Formula & System & Theory & Remark & Result \\
\hline
HCl-modified Si(100) (1.7 HCl nm⁻² added to the bare p(2×2) buckled-dimer surface) & recoil ejection of Cl from the surface, individual trajectory of chlorine recoiling perpendicularly outward from the very top of the slab, initial kinetic energy 5.04 eV, 1 Cl–Si bond to the surface, 0 K, 1.18 nm² cell & r2SCAN molecular dynamics & - & potential energy change ΔV at 10.16 fs along the trajectory 0.90 eV; potential energy change ΔV at 22.47 fs along the trajectory 2.07 eV; potential energy change ΔV at 35.67 fs along the trajectory 2.96 eV; potential energy change ΔV at 55.47 fs along the trajectory 3.76 eV; potential energy change ΔV at 77.47 fs along the trajectory 4.03 eV \\
clean Pt(111) surface & one impact of a neutral 14.3 eV Xe atom, 45° off normal, 0 K slab, initial line of flight 1.71 and 0.47 Å from two Pt atoms of the top layer, depth z positive into the slab from the outermost host atom & r2SCAN molecular dynamics & one trajectory, not a mean & potential energy change ΔV at 90.2 fs along the trajectory 3.77 eV; potential energy change ΔV at 108.3 fs along the trajectory 4.37 eV; potential energy change ΔV at 116.3 fs along the trajectory 4.87 eV; potential energy change ΔV at 129.1 fs along the trajectory 3.45 eV; potential energy change ΔV at 168.3 fs along the trajectory 3.66 eV; potential energy change ΔV at 206.7 fs along the trajectory 3.99 eV \\
clean W(100) surface & one impact of a neutral 8 eV He atom, perpendicular impact on a slab at 0 K, lateral offsets of 1.18 Å from an uppermost W and 1.37 Å from W lying 1.5 Å below the top, depth positive below the highest host atom & r2SCAN molecular dynamics & one trajectory, not a mean & potential energy change ΔV at 100.5 fs along the trajectory 0.74 eV \\
graphite(0001) surface & one impact of a neutral 56 eV Ar atom, normally incident, aimed 0.70 Å from one top-layer C atom and 0.72 Å from another, substrate temperature 0 K, depths relative to the highest substrate atom, negative above it & r2SCAN molecular dynamics & the total energy wasn't well conserved; one trajectory, not a mean & potential energy change ΔV at 0.8 fs along the trajectory -0.02 eV; potential energy change ΔV at 4.7 fs along the trajectory 0.31 eV; potential energy change ΔV at 8.7 fs along the trajectory 3.05 eV; potential energy change ΔV at 13 fs along the trajectory 13.50 eV; potential energy change ΔV at 17 fs along the trajectory 24.68 eV; potential energy change ΔV at 18.2 fs along the trajectory 25.73 eV \\